Calculated properties

According to r2SCAN+rVV10, Cmcm CaAg(010) on Fm-3m Mg2Ge(111) has a smallest cross-interface atomic separation of 2.85 Å and an interface dipole barrier of 0.138 eV.
At the r2SCAN+rVV10 level, Fm-3m Pt(110) on P-42m AgIn5Se8(001) shows a smallest cross-interface atomic separation of 2.43 Å and an interface dipole barrier of -0.275 eV.
According to r2SCAN+rVV10, Y2BiO2(103) (I4/mmm)/BaTiO3(11-20) (R3m) has a smallest cross-interface atomic separation of 2.03 Å and an interface dipole barrier of -0.00309 eV.
According to r2SCAN+rVV10, Ti8Se3(20-1) (C2/m)/AgGaSe2(101) (I-42d) has a smallest cross-interface atomic separation of 2.47 Å and an interface dipole barrier of -1.14 eV.
According to r2SCAN+rVV10, TaB2(10-11) (P6/mmm)/Ge3N4(10-10) (P31c) has a smallest cross-interface atomic separation of 1.97 Å and an interface dipole barrier of -0.0395 eV.
According to r2SCAN+rVV10, Al(110) (Fm-3m)/NaHoS2(10-14) (R-3m), coincidence cell 2 has a smallest cross-interface atomic separation of 2.33 Å and an interface dipole barrier of 0.951 eV.
According to r2SCAN+rVV10, LuRh2(100) (Fd-3m)/Ba2ZnBi2(010) (Ibam) has a smallest cross-interface atomic separation of 2.74 Å and an interface dipole barrier of 1.75 eV.
According to r2SCAN+rVV10, V2AlC(0001) (P63/mmc)/ZrO2(110) (Fm-3m) has a smallest cross-interface atomic separation of 1.99 Å and an interface dipole barrier of 2.82 eV.